DFT results

compound & symmetry & case & functional & remark & isotropic ²⁵Mg hyperfine coupling a [MHz] & axial ²⁵Mg hyperfine coupling b (A∥ = a + 2b) [MHz] \\
\hline
wurtzite aluminum nitride & - & $\mathrm{Mg_{Al}}$–$\mathrm{Zn_{Al}}$ pair, charge +1, spin 3/2, about C1 symmetry, nucleus: Mg with 4 N at 1.98 to 2.25 Å, part of the defect, 2.25 Å from the atom with the most spin & r2SCAN on HSE06 geometries & the ground state is unsure; the isotropic part lacks core polarization & 3.67 & -0.55 \\
monoclinic zirconia & No. 14 & $\mathrm{Mg_{Zr}}$–$\mathrm{Ta_{Zr}}$ pair, charge 0, spin 1/2, about C1 symmetry, nucleus: Mg with 6 O at 2.08 to 2.24 Å, part of the defect, 2.18 Å from the atom with the most spin & DD-PBE0 on HSE06 geometries & this charge is never the stable one; the isotropic part lacks core polarization & 2.11 & -0.26 \\
B1 magnesium oxide & - & $\mathrm{Pt_{Mg}}$, charge +1, spin 1/2, about D4h symmetry, nucleus: Mg with 6 O at 2.02 to 2.11 Å, 4.28 Å from the atom with the most spin, mean of 2 alike & PBEsol on HSE06 geometries & the isotropic part lacks core polarization & -6.93 & -0.66 \\
4H-SiC & P63mc & Mg on Si's site next to Ti on Si's site, 4H polytype, charge 0, spin 1, on the quasi-cubic site of Si and the quasi-cubic site of Si, about C1 symmetry, nucleus: Mg with 4 C at 2.04 to 2.14 Å, part of the defect, 2.14 Å from the atom with the most spin & r2SCAN on HSE06 geometries & the ground state is unsure; the isotropic part lacks core polarization & 4.72 & 1.61 \\
hexagonal gallium nitride & - & $\mathrm{Mg_{Ga}}$–$\mathrm{F_{i}}$ pair, charge -1, spin 1/2, about Cs symmetry, nucleus: Mg with 1 F at 1.85 Å and 3 N at 2.00 to 2.04 Å, part of the defect, 2.88 Å from the atom with the most spin & r2SCAN on HSE06 geometries & the isotropic part lacks core polarization & 1.20 & -0.18 \\
α-Al2O3 & R-3c & La on Al's site next to Mg on Al's site, charge 0, spin 1/2, about C1 symmetry, nucleus: Mg with 6 O at 1.89 to 2.27 Å, part of the defect, 2.27 Å from the atom with the most spin & HSE06 & the isotropic part lacks core polarization & 3.03 & 0.13 \\
zinc-blende gallium phosphide & - & $\mathrm{Cd_{Ga}}$–$\mathrm{Mg_{Ga}}$ pair, charge -1, spin 1/2, about Cs symmetry, nucleus: Mg with 4 P at 2.45 to 2.49 Å, part of the defect, 2.49 Å from the atom with the most spin & PBEsol on HSE06 geometries & the isotropic part lacks core polarization & 0.62 & -0.64 \\
β-gallium oxide & - & $\mathrm{Mg_{Ga}}$–$\mathrm{Mg_{Ga}}$ pair, charge 0, spin 1, on the Ga site with 4 O at a mean 1.84 Å and the Ga site with 6 O at a mean 2.00 Å, about C1 symmetry, nucleus: Mg with 6 O at 2.01 to 2.13 Å, part of the defect, 2.08 Å from the atom with the most spin & PBEsol on HSE06 geometries & the isotropic part lacks core polarization & 1.10 & -0.09 \\
bixbyite In2O3 & Ia-3 & Mg on In's site next to Ti on In's site, charge +1, spin 1/2, on the In site with 6 O at a mean 2.18 Å and the In site with 6 O at a mean 2.19 Å, about C1 symmetry, nucleus: Mg with 6 O at 2.07 to 2.48 Å, part of the defect, 2.48 Å from the atom with the most spin & r2SCAN on HSE06 geometries & a lower, rearranged state exists; the isotropic part lacks core polarization & 0.53 & -0.14 \\
BN (boron nitride) & No. 216 & $\mathrm{Mg_{B}}$–$\mathrm{H_{i}}$ pair, charge -1, spin 1/2, about C3v symmetry, nucleus: Mg with 1 H at 1.67 Å and 4 N at 1.80 to 1.85 Å, part of the defect, 1.67 Å from the atom with the most spin & DD-PBE0 on HSE06 geometries & this charge is never the stable one; the isotropic part lacks core polarization & 2.50 & -1.56 \\
C (carbon) & No. 227 & $\mathrm{Be_{C}}$–$\mathrm{Mg_{C}}$ pair, charge +1, spin 1/2, about Cs symmetry, nucleus: Mg with 1 Be at 1.91 Å and 8 C at 2.02 to 2.58 Å, part of the defect, 2.02 Å from the atom with the most spin & PBEsol on HSE06 geometries & the isotropic part lacks core polarization & 3.75 & 1.61 \\
β-silicon nitride & - & $\mathrm{Mg_{Si}}$–$\mathrm{Ti_{Si}}$ pair, charge -1, spin 1/2, about C1 symmetry, nucleus: Mg with 4 N at 1.93 to 2.02 Å, part of the defect, 2.02 Å from the atom with the most spin & PBEsol on HSE06 geometries & the isotropic part lacks core polarization & 2.15 & -0.14 \\